Computed values

Q: What does r²SCAN+rVV10 give for SbPO2F6 (P-1)?
A: The ΔH_f is -2.51 eV/atom.

Q: What does r²SCAN give for Ti3Zn2Al (P4/mmm)?
A: The ΔH_f is -0.33 eV/atom.

Task: estimate the r²SCAN+rVV10 result for C4H5BrN2S (Pca2_1).
Answer: ΔH_f -0.11 eV/atom

Task: estimate the r²SCAN+rVV10 result for C15H17NO2 (P2_1).
Answer: ΔH_f -0.14 eV/atom

Q: What does r²SCAN+rVV10 give for TmPaSe4 (C2/m)?
A: The ΔH_f is -1.76 eV/atom.

Task: estimate the r²SCAN+U+rVV10 result for Cs3MoBr7 (Cm).
Answer: ΔH_f -1.41 eV/atom

Task: estimate the r²SCAN+rVV10 result for SrPtBi (I41md).
Answer: ΔH_f -0.82 eV/atom

Task: estimate the r²SCAN result for potassium dithionate (K2S2O6) (P321).
Answer: ΔH_f -1.78 eV/atom
Experimentally, K2S2O6 (P321) has a formation enthalpy of -415.72 kcal/mol.

Task: estimate the r²SCAN+rVV10 result for K6H2I3Br (C2/m).
Answer: ΔH_f -1.23 eV/atom

Q: What does r²SCAN+rVV10 give for La8GeSe4S3 (R-3m)?
A: The ΔH_f is -2.21 eV/atom.

Task: estimate the r²SCAN+rVV10 result for dipotassium monosulfide (K2S) (P6_3/mmc).
Answer: ΔH_f -1.23 eV/atom
In experiments on K2S (Fm-3m), the formation enthalpy is -380.7 kJ/mol (298 K).

Q: What does r²SCAN+U+rVV10 give for Tl3InCr2Cl9 (P-3m1)?
A: The ΔH_f is -1.23 eV/atom.

Q: What does r²SCAN give for SrRu2Ge2 (I4/mmm)?
A: The ΔH_f is -0.55 eV/atom.

Q: What does r²SCAN+rVV10 give for Ra4PBr4 (C2/m)?
A: The ΔH_f is -1.92 eV/atom.

Q: What does r²SCAN give for Rh7Zn5B3 (Pmma)?
A: The ΔH_f is -0.48 eV/atom.

Task: estimate the r²SCAN result for LiNb3O8 (Cmcm).
Answer: ΔH_f -2.83 eV/atom

Task: estimate the r²SCAN result for Mg4Cu2Zn (R-3m).
Answer: ΔH_f -0.03 eV/atom

Task: estimate the r²SCAN result for Co10GaB3 (Fm-3m).
Answer: ΔH_f -0.09 eV/atom

Q: What does r²SCAN give for Ra2EuBiO6 (R-3)?
A: The ΔH_f is -2.42 eV/atom.

Task: estimate the r²SCAN result for Pd6BiSe (R-3m).
Answer: ΔH_f -0.15 eV/atom

Q: What does r²SCAN+rVV10 give for KSmGeSe4 (P2_1)?
A: The ΔH_f is -1.33 eV/atom.

Q: What does r²SCAN give for AcZn3N3 (P6_3/m)?
A: The ΔH_f is -0.46 eV/atom.

Q: What does r²SCAN give for BaCu2In (R-3m)?
A: The ΔH_f is -0.20 eV/atom.

Q: What does r²SCAN give for MgZr3Cu4 (I4/mmm)?
A: The ΔH_f is -0.13 eV/atom.